Calculated properties

Crystal & Method & Local spin moment on O [μ_B] \\
\hline
CaC2-type KO₂ & RPBE & 0.32 \\